Calculated properties

## reaction AlH(CH₃)₂* → AlH(CH₃)* + CH₃* on Al-terminated RuAl(100) whose surface already holds 6.5 CH₃ per nm², 1.07 nm² surface supercell
harmonic transition-state theory on RPBE//rev-vdW-DF2 results
remark: the layer rearranges into a higher form than its reference, and a lower one may exist
base-10 logarithm of the per-site reverse rate constant in s⁻¹ at 300 °C and unit coverages: 7.3
decadic logarithm of the reactive sticking coefficient at 300 °C in the absence of blocking by the layer: -18.7

## amorphous InGaZnO₄ surface with 6.9 OH groups per nm², band of the rock of CH3 bonded to Si (mixed with the antisymmetric Si-C stretch of CH3 bonded to Si; the 3rd highest in wavenumber of 3 such; one mode per cell) at the reacting site before the step O-H* + O-SiMe2(NMe2)* → (O)2SiMe2* + HNMe2 (earlier: SiMe2(NMe2)2 binds at O-H and loses NMe2 as HNMe2), 1.2 nm² supercell
PBEsol results
remark: not checked against measurements; one small patch, and a learned potential made the glass
IR intensity per cell with the field normal to the surface: 1.6 km/mol

## Re diffusion along the Σ5 (210)[001] symmetric tilt grain boundary in bcc Mo
PBEsol results
remark: the same calculation in r2SCAN missed its lab check; may depend on the cell's width
ΔE(Re_Mo–V_Mo) vs. the lowest-energy Re configuration there: 0.56 eV

## single Sb adatom at a type-A step edge (square microfacet) of Co(0001)
transition-state theory on RPBE results
remark: the same calculation in r2SCAN+rVV10 missed its lab check on barriers
k_edge per path for hopping along the step foot (T = 25 °C): 4.5e+06 s⁻¹
k_edge per path for hopping along the step foot (T = 100 °C): 6.3e+07 s⁻¹
k_edge per path for hopping along the step foot (T = 250 °C): 1.3e+09 s⁻¹
k_edge per path for hopping along the step foot (T = 400 °C): 6.8e+09 s⁻¹

## first transition state in the aqueous cleavage of the Si-O bond of Si(OH)3-OAl(OH)3⁻ (a cluster model of a silicate of Al) by HF with H3O⁺, 3 further explicit waters, etchant at 1 mol/L, its parts already together, associative path; at this point: Si-F forms
B3LYP-D4/C-PCM results
magnitude of the imaginary vibrational frequency: 116 cm^-1

## α-aluminium oxide [R3̄c, No. 167], arsenic on the oxygen site (As_{O}), neutral charge state with 1 unpaired electron
PBEsol (partly with r2SCAN force constants) + T-matrix results
remark: not checked against measurements; leaves out scattering by the defect's spin or reorientation
frequency of the lowest phonon-scattering resonance, sharp or broad, determined from scattering phase shifts: 3.2 THz

## amorphous multicomponent oxide with In, Ga and Zn cations in a mole ratio of 2:1:3, In atom (bonded to 5 O and 1 H; to 6 O without the defect; 2.06 Å from the defect) at an O vacancy holding two H (charge 0; as two H on metals; the missing O was bonded to 4 In; nearest metals In at 2.2 Å, In at 2.3 Å, In at 2.4 Å, In at 2.8 Å and Zn at 3.0 Å)
r²SCAN results
remark: such values missed their lab check, which had only other elements; a learned potential made the glass
¹¹⁵In nuclear quadrupole coupling constant (C_Q): -238 MHz
ηQ: 0.58

## hexagonal lanthanum(III) oxide, chromium on the lanthanum site (Cr_{La}), charge +1, spin 1, about C3v symmetry, nucleus: La with 7 O at 2.36 to 2.67 Å, 3.98 Å from the atom with the most spin, mean of 6 alike
DD-PBE0 on HSE06 geometries results
spin density integrated over the atom's Voronoi cell: 0.001 electrons

## bare rutile TiO2(110), surface O atom (bonded to H and 2 Ti; level with the adsorbate-free surface's top heavy atom) beside the adsorbed product of the step H2 → H* + H* (H2 dissociates at a bond to H), coverage 0.87 per nm²
r2SCAN on r2SCAN+rVV10 geometries results
remark: the product may have lower forms
net Bader charge of the oxygen atom in the ground state: -1.27 e
net Bader charge of the core-ionized oxygen atom, core-hole charge included: -0.80 e

## Ge-H bond cleavage of cluster GeH₂(SiH₃)-H (SiGe model) by OH⁻(aq) with N(CH₃)₄⁺(aq), microsolvated by 3 additional H2O, c(preassociated etchant) = 1 mol/L, direct path without an adduct
r2SCAN-D4/SMD//B3LYP-D4 results
remark: this method missed its lab check; the change with temperature is unreliable; rough, as its top isn't a saddle; ωB97M-V's barriers for Ge and SiGe are far above those from measured etch rates
log10 of the Eyring rate constant per bond (s⁻¹) at 80 °C and 1 M preassociated etchant: -6.4

## isolated Au adatom on Cu(111) under 1.5% biaxial compressive strain
r2SCAN+rVV10 results
adatom–Cu bond length (shortest) at the lowest-barrier diffusion transition state: 2.45 Å
transition-state height above the clean surface's topmost atom, for the lowest-barrier hop: 2.00 Å
Bader charge at the saddle point for the most favorable hop: -0.30 e
abs(ms) of the adatom from Hirshfeld partitioning, saddle point of the lowest-barrier hop: 0.00 μ_B

## monoclinic HfO2(001) between Ti3AlC(001) electrodes, Al atom (bonded to 1 F at 1.90 Å and 8 Ti at 2.65 to 3.16 Å; bonded to the added F; 4.1 Å into the electrode from the electrode's outer plane) at interstitial F (4.1 Å into the electrode from the electrode's outer plane) in a stack
PBEsol ΔSCF on r2SCAN geometries results
remark: atoms' shifts narrowly missed their lab check; one small model of the interface; the stack's own moments are left out; the frozen core made Al's shifts 12% off in test molecules
ΔBE of Al 2p (reference: mean line inside the electrode, defect absent): 0.68 eV
initial-state component of the Al 2p binding-energy shift, referenced to the average peak position inside the electrode in the defect-free structure: 0.67 eV
core-hole relaxation part of the Al 2p chemical shift with respect to the average line inside the electrode in the pristine structure: 0.01 eV

## Ti6 supported on trimethylsilylated α-cristobalite SiO₂(101) with OSiMe3 and OH surface densities of 2.4 and 2.4 nm⁻², respectively, most favorable adsorption geometry found, cluster unreacted with the surface
r2SCAN+rVV10 results
remark: this method missed its lab check; may include a change of the surface itself; an atom lies within the surface; a much lower form may have been missed; rests on an intact structure that is metastable against reacting with the surface; the program warned about an electronic state; the flat form may be barely stable, or a saddle; the heaped form may be barely stable, or a saddle; the flat form isn't level
excess energy per atom relative to the bulk metal: 2.34 eV
per-atom atomization energy of the supported cluster, to free atoms and the bare surface: 2.54 eV

## gaseous YCl3(OH2), name: aquatrichloroyttrium
G0W0@ωB97X-D3(BJ)//ωB97X-D3(BJ) results
remark: not checked against measurements
binding energy of occupied level 7 counted down from the HOMO, degenerate levels counted once: 21.8 eV
binding energy of occupied level 8 counted down from the HOMO, degenerate levels counted once: 23.7 eV
binding energy of occupied level 9 counted down from the HOMO, degenerate levels counted once: 33.5 eV
binding energy of occupied level 10 counted down from the HOMO, degenerate levels counted once: 33.5 eV
binding energy of occupied level 11 counted down from the HOMO, degenerate levels counted once: 35.4 eV

## intermediate in the aqueous cleavage of the Si-N bond of Si(OSiH3)3-NHSiH3 (a cluster model of silicon oxynitride) by HF with H3PO4, 3 further explicit waters, etchant at 1 mol/L, its parts already together, associative path; at this point: adduct
B3LYP-D4/C-PCM results
Si–N(leaving group) distance: 1.962 Å
length of the new Si-F bond: 1.738 Å
angle subtended at the central atom by the added group and the leaving group: 178 deg

## wurtzite beryllia, boron on the beryllium site (B_{Be}), N↑ − N↓ equivalent to 0 μB at q = -3 and 1 μB at q = -4, higher-lying local minimum at q = -4
DD-r2SCAN results
remark: the same atoms are lower as another defect; an unsure charge correction
configuration-coordinate difference ΔQ between the q = -3 and q = -4 equilibrium geometries: 2.72 amu^½ Å
maximum atomic displacement between charge states -3 and -4: 0.67 Å

## Sc- and H-doped o-HfO₂ (Pca2₁), Sc on 6.25% of cation sites and H on 3.12% of anion sites, stress-free, Hf₃₀Sc₂O₆₂H₂ SQS supercell, one configuration
LDA results
remark: not checked against measurements
average high-frequency dielectric constant ε∞: 5.18

## rhodium silicide [Pnma, No. 62], phosphorus in an interstitial position (Pᵢ), kick-out configuration with P on the Si site, in equilibrium with 1 bar PH₃ and 1 bar H₂, provided no compound precipitates
RPBE on rescaled r2SCAN geometries results
remark: not checked against measurements; the lowest interstitial has a host atom off its site, which may take a high barrier to reach; in the undisturbed crystal it would dissolve less, bind to vacancies more strongly and perhaps move faster
log₁₀ ceq (dissolved P atoms per host atom, T = 100 °C): -34.4
log₁₀ ceq (dissolved P atoms per host atom, T = 400 °C): -18.6
log₁₀ ceq (dissolved P atoms per host atom, T = 800 °C): -11.2

## a-InZnO (In:Zn = 1:2), O atom (bonded to 2 In and 1 Zn; 3.85 Å from the defect) at an O vacancy holding one H (charge +1; as H on metal; the missing O was bonded to 1 In and 3 Zn; nearest metals Zn at 1.7 Å, In at 1.9 Å, Zn at 2.2 Å, Zn at 2.7 Å and In at 3.3 Å)
LAK on r2SCAN geometries results
remark: such values missed their lab check; a learned potential made the glass
nuclear quadrupole coupling constant C_Q of ¹⁷O: 4.30 MHz

## 4H-SiC [P63mc], Ge on Si's site next to interstitial F, 4H polytype, charge -1, on the Si site with 4 C at 1.88 to 1.89 Å, atom: Ge with 4 C at 1.96 to 1.98 Å, part of the defect
r2SCAN ΔSCF results
remark: such values missed their lab check
Ge 2p core-level shift with respect to Ge_Si in the 0 charge state: -0.43 eV
Ge 2p initial-state CLS vs. Ge_Si (q = 0): -0.43 eV
final-state component of the Ge 2p CLS (vs. Ge_Si with q = 0): 0.00 eV

## gaseous POCl3, name: phosphoryl chloride
G0W0@ωB97X-D3(BJ)//ωB97X-D3(BJ) results
binding energy of occupied level 1 counted down from the HOMO, degenerate levels counted once: 12.0 eV
binding energy of occupied level 2 counted down from the HOMO, degenerate levels counted once: 12.5 eV
binding energy of occupied level 3 counted down from the HOMO, degenerate levels counted once: 13.1 eV
binding energy of occupied level 4 counted down from the HOMO, degenerate levels counted once: 13.6 eV
binding energy of occupied level 5 counted down from the HOMO, degenerate levels counted once: 13.9 eV
binding energy of occupied level 6 counted down from the HOMO, degenerate levels counted once: 15.4 eV

## gallium(III) phosphide [F4̄3m, No. 216], P-site Si at the 30° Ga-core Shockley partial, Burgers vector 1/6⟨112⟩, line along ⟨110⟩, glide plane (111), core structure: glide set, with its core atoms paired along the line, one defect per 15.4 Å of line
HSE06 on r2SCAN geometries results
remark: not checked against measurements; includes the potential of a charged line, which depends on the cell
core-site defect level (+1/-1) above bulk Ev: 1.02 eV

## the aqueous cleavage of the Sc-O bond of Sc(OH)2(H2O)-OSc(OH)2(H2O) (a cluster model of Sc2O3) by HF with H3O⁺, 3 further explicit waters, etchant at 1 mol/L, its parts already together, a path on which the metal first binds the new group
ωB97M-V/C-PCM//B3LYP-D4 results
remark: this method missed its lab check; includes the metal's uptake of water; the metal may hold too few waters; forms with a further bridge, which can be much lower, were left out
ΔGRC relative to isolated reactants (T = 25 °C): -208.9 kJ mol⁻¹
ΔG of TS1 for Sc-F bond formation at 25 °C with respect to the separate reactants: -176.7 kJ mol⁻¹
G_rel of the intermediate after coordination of a new non-water ligand to the metal and before bond cleavage (25 °C, reference: separated reactants): -245.3 kJ mol⁻¹
Gibbs free energy of TS2 (Sc–O bond cleavage) relative to the separated reactants at 25 °C: -197.3 kJ mol⁻¹
G(product complex) − G(separated reactants) at 25 °C: -233.9 kJ mol⁻¹

## a-GaZnO (Ga:Zn = 1:2), Zn atom (bonded to 4 O; 3.54 Å from the defect) at an O vacancy (charge +2; the missing O was bonded to 1 Ga and 2 Zn; nearest metals Zn at 2.0 Å, Ga at 2.0 Å, Zn at 2.2 Å, Ga at 3.2 Å and Zn at 3.2 Å)
HSE06 on r2SCAN geometries results
remark: such values missed their lab check; a learned potential made the glass; includes a lasting rearrangement of the glass; the sign means little, as η is near 1
⁶⁷Zn quadrupole coupling constant (C_Q): -28.7 MHz